DFT results

We ran PET-OMAD-S (machine-learned potential) on LaTlSe2 (P63/mmc) and found that its formation energy from the elements is -1.31 eV/atom.
We ran LDA on CdPdAu6 (I4/mmm) (remark: doubtful: it includes the strain energy of another functional's geometry) and found that its formation energy from the elements is -0.11 eV/atom.
When PbTi4O9 (C2) is calculated with r²SCAN, the formation energy from the elements is -3.00 eV/atom.
When Sc3Pt2In (P4/mmm) is calculated with MS1, the formation energy from the elements is -1.05 eV/atom.
When Sr2Cu2CdO2Se2 (I4/mmm) is calculated with r²SCAN, the formation energy from the elements is -1.48 eV/atom.
We ran GGA-PBEsol on Fe2Ni3Ag (P4/mmm) and found that its formation energy from the elements is 0.07 eV/atom.
When HfSnO (P3m1) is calculated with RPA@r²SCAN, the formation energy from the elements is -1.55 eV/atom.
When Mo2Ru3Al2Rh (Amm2) is calculated with PET-OMat-S (machine-learned potential), the formation energy from the elements is -0.21 eV/atom.